When LuOCl (space group P4/nmm) is calculated with r2SCAN+rVV10, the ρ is 7.89 g/cc, the energy above the convex hull of competing phases is 47 meV per atom and the E_coh is 6.28 eV/atom.

When InCuCl4 (space group P-42c) is calculated with r2SCAN, the ρ is 3.32 g/cc and the E_coh is 2.98 eV/atom.

When GaMg3Yb4 (space group Im-3m) is calculated with r2SCAN, the ρ is 6.51 g/cc, the E_coh is 2.22 eV/atom and the Fermi-level density of states is 1.395 per eV per atom.

We ran r2SCAN on RbCrVF6 (space group Imma) and found that its ρ is 3.64 g/cc, its energy above the convex hull of competing phases is -5 meV per atom, its E_coh is 4.71 eV/atom and its Fermi-level density of states is 0.31 per eV per atom.

We ran r2SCAN on LaRh6Si4 (space group P-6m2) and found that its ρ is 8.89 g/cc, its energy above the convex hull of competing phases is -26 meV per atom, its E_coh is 6.05 eV/atom and its Fermi-level density of states is 0.31 per eV per atom.

When Au5RbCs4 (space group P4/m) is calculated with PBE, the ρ is 6.53 g/cc, the energy above the convex hull of competing phases is 16 meV per atom and the E_coh is 2.20 eV/atom.

We ran r2SCAN+U on FeAgOF2 (space group Ima2) and found that its ρ is 5.98 g/cc and its energy above the convex hull of competing phases is 45 meV per atom.

We ran r2SCAN+U on FeBaTeO6 (space group C2/c) and found that its ρ is 5.15 g/cc and its energy above the convex hull of competing phases is 14 meV per atom.

When Rh5Ni2Li7B4 (space group Cmmm) is calculated with r2SCAN, the ρ is 5.70 g/cc, the energy above the convex hull of competing phases is 7 meV per atom, the E_coh is 4.41 eV/atom and the Fermi-level density of states is 0.19 per eV per atom.

When Co3Y (space group Cmcm) is calculated with r2SCAN, the ρ is 6.99 g/cc, the E_coh is 4.62 eV/atom and the Fermi-level density of states is 0.858 per eV per atom.

When Mg4KSb3 (space group R-3m) is calculated with PBE, the ρ is 3.34 g/cc and the E_coh is 2.34 eV/atom.

When VNbBr6 (space group C2) is calculated with r2SCAN+U+rVV10, the ρ is 4.60 g/cc and the energy above the convex hull of competing phases is 31 meV per atom.

We ran r2SCAN+rVV10 on PbMgLi2 (space group Fm-3m) and found that its ρ is 5.33 g/cc, its E_coh is 2.34 eV/atom and its Fermi-level density of states is 0.213 per eV per atom.

When VTiSc3Si4 (space group P21) is calculated with PBE, the ρ is 3.82 g/cc, the energy above the convex hull of competing phases is 56 meV per atom, the E_coh is 5.33 eV/atom and the Fermi-level density of states is 0.88 per eV per atom.

We ran r2SCAN+rVV10 on VCrO3 (space group R3c) and found that its ρ is 5.16 g/cc and its energy above the convex hull of competing phases is 10 meV per atom.

When PaScRa2O6 (space group Fm-3m) is calculated with PBE, the ρ is 8.35 g/cc.